Calculations on ZnSnAsSb (space group Cc, #9) with PET-OMAD-S (machine-learned potential) yield an incompressibility of 50 GPa.
Calculations on Ga5Sb2AsSe3 (space group Pmm2, #25) with PBEsol yield a G_H of 20.44 GPa, a Hill-averaged Young's modulus of 51.63 GPa, a frequency of the highest optical mode at Γ in the computed cell of 276.1 cm^-1, a Ga5As3Se3–Ga5Sb3Se3 mixing energy (Pmm2 endmembers as reference) of 10.24 meV atom⁻¹, a Poisson's ratio (Voigt–Reuss–Hill average) of 0.263 and a longitudinal sound velocity v_l (polycrystalline) of 3.514 km s⁻¹.
Calculations on Ga4AlBN4BiSb (space group Cm, #8) with r2SCAN yield an average DOS within approximately ±0.4 eV of the Fermi level of 0.214 states/eV per atom.
Calculations on a neutral Ni vacancy in Hf4NiAl (space group P4/mcc, #124) (24 atoms per supercell) with r2SCAN+rVV10 yield an average DOS within approximately ±0.4 eV of the Fermi level of 1.092 states/eV per atom.
With r2SCAN, we obtain for Cl at the Se position (site 2 of 2) in Sn6Sb2TeSe3 (space group P-1, #2) (1 in every 9 substituted) (remark: doubtful: the cells may differ in a second way, such as a distortion that only some of them made, so their differences needn't come from the stated change) a cell length a of 4.332 Å, a lattice parameter b of 8.844 Å, a unit-cell parameter c of 9.605 Å, a mean dopant-site bond length (CN = 6) of 3.197 Å and a per-atom volume change ΔV/V_0 of 3.204 %.
Calculations on In at the Zn position in HfCuZn (space group P31m, #157) (1 in every 9 substituted) with LDA (remark: doubtful: it includes the strain energy of another functional's geometry) yield a substitution energy E_sub of 0.09 eV.
Calculations on Sb at the As position in RuAsP (space group P2/m, #10) (1 in every 8 substituted) with PBEsol yield a calculated HOMO-LUMO energy gap ΔE_HL of 0.064 eV.
With r2SCAN0, we obtain for a neutral Mg-on-Si antisite in MgAg2SiS4 (space group I-42m, #121) (32 atoms per supercell) a calculated largest gap near E_F of 2.234 eV, a calculated HOMO-LUMO energy gap ΔE_HL of 0.000 eV and a largest local magnetic moment (spin contribution) of 0.179 μB.
With AM05, we obtain for As at the Mo position in D019 MoCo3 (space group P6_3/mmc, #194) (1 in every 6 substituted) an average DOS within approximately ±0.4 eV of the Fermi level of 1.061 states/eV per atom, a spin polarization around the Fermi energy of -3.60 %, a net magnetic moment of the simulation cell (spin only) of 4.109 μB and a largest local magnetic moment (spin contribution) of 0.279 μB.
Calculations on a neutral B interstitial in Sc6ZnIn (space group P4/mmm) (32-atom cell) with r2SCAN (remark: doubtful: the cell, or its vacuum, may be too small for this result) yield an average DOS within approximately ±0.4 eV of the Fermi level of 1.088 states/eV per atom.
With HSE06, we obtain for Ni at the Ag position (12-fold site) in Ag3Cu4 (space group I4/mmm, #139) (1 in every 15 substituted) a substitution energy E_sub of 0.88 eV.
With PBEsol, we obtain for a neutral Ag vacancy in Mg3La4Ag (space group P4/mmm, #123) (32 atoms per supercell) an average DOS within approximately ±0.4 eV of the Fermi level of 1.079 states/eV per atom.
Calculations on the (010) facet of BiMnSe3 (space group P2_1/m, #11) (thickness t = 12.7 Å) with PBEsol yield a work function of 4.89 eV.
Calculations on a neutral O vacancy (next to 2 Al) in LaAlGeO5 (space group C2/c, #15) (32-site supercell, all Δμ = 0 relative to the elemental phases) with SevenNet-0+D3(BJ) (machine-learned potential) yield a ΔE_f of 6.32 eV.
Calculations on P substituting for Te (next to 1 Ag and 3 Pt) in Pt3Ag3Te8 (space group R-3m) (1 in 16) with HSE06 yield an average DOS within approximately ±0.4 eV of the Fermi level of 0.365 states/eV per atom.
Calculations on ScPdIn2 (space group C2/m, #12) with r2SCAN+D3(BJ) (remark: doubtful: it includes the strain energy of another functional's geometry) yield an E_f of -0.64 eV per atom.